First-principles data

CdSiAs2 (cadmium silicon arsenide) (space group #160), (11-20)-oriented surface, 8.3 Å thin film; DFT-PBE; mean NN distance: 2.409 Å; film thickness (nucleus to nucleus): 7.559 Å; shortest interatomic distance: 2.278 Å
CrB-type calcium monosilicide (space group #63), (100)-oriented surface, 13.5 Å thin film; DFT-PBEsol; mean NN distance: 2.725 Å; film thickness (nucleus to nucleus): 11.30 Å; shortest interatomic distance: 2.364 Å
LiCrRu2 (space group Fm-3m), (110) surface, 4.1 Å film; DFT-PBE (remark: doubtful); mean NN distance: 2.353 Å; film thickness (nucleus to nucleus): 3.527 Å; shortest interatomic distance: 2.232 Å
Sr2CuO3 (distrontium cuprate) (space group #71), (001)-oriented surface, 12.7 Å thin film; DFT-PBE; mean NN distance: 2.151 Å; film thickness (nucleus to nucleus): 10.23 Å; shortest interatomic distance: 1.946 Å
WMoTe4 (space group Pmmn), sheet, 4 layers; rVV10; mean NN distance: 2.765 Å; thickness between the outermost atoms: 25.03 Å; mean spacing of neighbouring layers: 7.124 Å
YAlO3 (yttrium orthoaluminate) (space group #167), (11-20)-oriented surface, 10.5 Å thin film; DFT-PBEsol; mean NN distance: 1.937 Å; film thickness (nucleus to nucleus): 9.779 Å; shortest interatomic distance: 1.826 Å
Al2LiNaO4 (space group #12), (010)-oriented surface, 7.1 Å thin film; DFT-PBEsol; mean NN distance: 1.906 Å; film thickness (nucleus to nucleus): 6.527 Å; shortest interatomic distance: 1.760 Å
BiCaS2F (space group #129), two-dimensional crystal, 1L; PBE+D3(BJ); mean NN distance: 2.504 Å; thickness between the outermost atoms: 10.84 Å; lattice parameter along the a axis: 3.914 Å
D023 hafnium trialuminide, (100)-oriented surface, 3.9 Å thin film; DFT (LDA); mean NN distance: 2.675 Å; film thickness (nucleus to nucleus): 2.794 Å; shortest interatomic distance: 2.566 Å
NaSbTe2 (space group #156), (11-20)-oriented surface, 13.0 Å thin film; DFT-PBEsol (remark: doubtful: the cells may differ in a second way, such as a distortion that only some of them made, so their differences needn't come from the stated change); mean NN distance: 2.846 Å; shortest interatomic distance: 2.721 Å
Al3Cu (space group #164), (10-10)-oriented surface, 7.2 Å thin film; DFT-PBEsol; mean NN distance: 2.547 Å; film thickness (nucleus to nucleus): 4.911 Å; shortest interatomic distance: 2.482 Å
GaS (gallium(II) sulfide) (space group #166), two-dimensional crystal, N = 3 layers; PBE+D3(BJ); mean NN distance: 2.344 Å; thickness between the outermost atoms: 19.99 Å; mean spacing of neighbouring layers: 7.682 Å
zinc-blende gallium antimonide (space group #216), (110)-oriented surface, 8.8 Å thin film; DFT-PBE; mean NN distance: 2.677 Å; film thickness (nucleus to nucleus): 7.167 Å; shortest interatomic distance: 2.665 Å
WGeSi (space group Cm), (010) surface, 9.2 Å film; DFT-PBEsol; mean NN distance: 2.546 Å; film thickness (nucleus to nucleus): 7.412 Å; shortest interatomic distance: 2.495 Å
SnTa2Se6 (space group #12), two-dimensional crystal, N = 2 layers; PBE+D3(BJ); mean NN distance: 2.637 Å; thickness between the outermost atoms: 9.910 Å; mean spacing of neighbouring layers: 5.857 Å
Na2Te (sodium telluride) (space group #62), (010)-oriented surface, 7.2 Å thin film; DFT-PBE; mean NN distance: 3.029 Å; film thickness (nucleus to nucleus): 5.376 Å; shortest interatomic distance: 2.980 Å